Formula, Symmetry, Theory, Remark, Result
InVHf₂, P4/mmm, r2SCAN, -, formation energy from the elements -0.17 eV atom⁻¹
ScTb₂Na₃Te₆, C2/m, r²SCAN+rVV10, -, m*_DOS (electrons) 1.3 m₀; effective density of states for electrons at T = 300 K 3.8e+19 cm^-3; energy of the next conduction band above the lowest one 0.23 eV; hole eff. mass 0.48 m₀; effective hole mass for density of states calculations 0.98 m₀; N_V (300 K) 2.4e+19 cm^-3
Y4SiSe2S, P2/m, r2SCAN, "metallic, and in good metals electrons carry most of the heat", "electronic thermal conductivity LσT at 300 K (Wiedemann–Franz) 31 W/(m K); ratio of bulk modulus to shear modulus 1.54; longitudinal wave velocity 5.45 km/s; shear-wave speed c_s 3.21 km/s; average sound velocity 3.56 km/s; Debye temperature 369 K; κ_L,min 0.80 W/(m K)"
MnCs₄Ge₃Br₁₂, Im3̄m, r²SCAN+U+rVV10, -, mean Bader effective charge Q_B of Cs 0.86 e; mean Bader effective charge Q_B of Mn 1.35 e; mean Bader effective charge Q_B of Ge 1.01 e; mean Bader effective charge Q_B of Br -0.65 e
GaSc₄PSe₂, P2/m, r2SCAN, -, average QTAIM atomic volume of Sc 11.4 Å³; average QTAIM atomic volume of Ga 29.1 Å³; average QTAIM atomic volume of P 28.4 Å³; average QTAIM atomic volume of Se 29.4 Å³
CaYSn6, P4/mmm, r2SCAN, -, "absorption cross section per particle volume (C_abs/V) for a small sphere immersed in water, 400 to 700 nm 11 μm²/μm³; absorption cross section per particle volume (C_abs/V) for a small sphere immersed in water, 700 to 1350 nm 2.1 μm²/μm³"
Mn₂VTa, P4/mmm, r2SCAN, -, main component V_zz of the EFG tensor at Ta 2.37 ×10²¹ V/m²; η_Q(Ta) 0.00; size of the Ta NMR quadrupolar coupling C_Q 181 MHz; maximum tantalum nuclear quadrupole resonance (NQR) frequency 38.9 MHz; main component V_zz of the EFG tensor at V -0.88 ×10²¹ V/m²; η_Q(V) 0.00
Pt₃Ni, Cmmm, r2SCAN, -, "Drude plasma energy ħΩ_p 6.92 eV; Fermi velocity v_F (rms) 5.47 ×10⁵ m/s; λ × ρ_0 6.36 ×10⁻¹⁶ Ω m²; ħω_p,min 6.48 eV; ħω_p (max) 7.56 eV; resistivity × MFP along the best axis 5.59 ×10⁻¹⁶ Ω m²"
CoTeO₃, Pnma, r²SCAN+U, -, main component V_zz of the EFG tensor at Co -8.20 ×10²¹ V/m²; η_Q(Co) 0.99; size of the Co NMR quadrupolar coupling C_Q 83.3 MHz; maximum cobalt nuclear quadrupole resonance (NQR) frequency 16.0 MHz; main component V_zz of the EFG tensor at Te -44.1 ×10²¹ V/m²; η_Q(Te) 0.21
Ag4In, I4/m, r2SCAN, -, C11 118 GPa; C12 75.2 GPa; C13 88.4 GPa; C33 109 GPa; C44 43.0 GPa; C66 28.1 GPa
Au₅Cr, Cmmm, r2SCAN, -, rigidity modulus 29.9 GPa; Young's modulus 84.0 GPa; transverse contraction ratio 0.40; calculated density 16.7 g cm⁻³; hydrostatic bulk modulus 144 GPa; elastic anisotropy index Aᵁ 0.99
GaIn₃Zr₁₂, P4/mmm, r2SCAN, -, interband ε_2 at 3 eV 15; interband ε_2 at 5 eV 5.3